First-principles data

| compound | system | method | remark | ionization potential [eV] |
|---|---|---|---|---|
| ordered In0.5Ga0.5Se | free-standing 2D crystal, +1.6% uniaxial strain along a shortest lattice vector | HSE03 | doubtful | 6.22 |